First-principles data

Compound  Space group  Case  Theory  Remark  Result
ZrTa2Mo6  P-31m  -  GGA-PBEsol  -  bulk resistivity at room temperature 7.1 micro-ohm cm
HgPb2I4  No. 12  -  r²SCAN  -  E_form -0.75 eV atom⁻¹
ScAl2N3  No. 119  at 2.5 GPa  r²SCAN  -  V/N 11.5 Å3/atom
HfPd5Al  No. 123  -  r²SCAN  -  E_form -0.82 eV atom⁻¹
Cd4S3Te  No. 8  -0.5% uniaxial strain along [100]  PET-OMAD-S (machine-learned potential)  -  V/N 26.9 Å3/atom
HfAuIn  No. 216  -1% biaxial strain in the (001) plane  HSE  -  calculated direct band gap 1.127 eV
Ti4Cu  No. 139  -  GGA-PBEsol  without LO-TO splitting  maximum zone-center phonon frequency (no LO-TO splitting) 258 cm^-1
Si5C  I-4m2  -  GFN1-xTB (tight binding)  -  V/N 17.9 Å3/atom
TiPtNiAl  No. 216  -  PET-OMat-S (machine-learned potential)  -  Voigt–Reuss–Hill shear modulus 14.02 GPa; E_VRH 40.98 GPa; elastic tensor component C11 177.3 GPa; elastic tensor component C12 173.2 GPa; elastic tensor component C44 37.32 GPa; ν_VRH 0.461
HfZrTi8Mn2  No. 2  -  r²SCAN  -  average DOS within approximately ±0.4 eV of the Fermi level 0.860 states/eV per atom; maximum zone-centre phonon frequency ω_max of the modelled cell 295.0 cm^-1; energy relative to the composition-weighted average of ZrTi4Mn and HfTi4Mn in their C2/m forms 0.049 meV/atom
Mg4ZnCdO6  No. 12  -  DSH  -  calculated E_gap 5.58 eV
NaGaTe2  No. 115  -  PBEsol+D3(BJ)  -  E_form -0.42 eV atom⁻¹
SnGeSi6  Cm  -  MACE-MPA-0 (machine-learned potential)  without LO-TO splitting  maximum zone-center phonon frequency (no LO-TO splitting) 410 cm^-1
WMoRu4Cu2  No. 38  -  GGA-PBEsol  -  V/N 13.3 Å3/atom
Cd3NCl2I  No. 6  -  rVV10  without LO-TO splitting  maximum zone-center phonon frequency (no LO-TO splitting) 496 cm^-1
GeInSbSe  No. 156  -  RPA@r²SCAN  -  E_form -0.24 eV atom⁻¹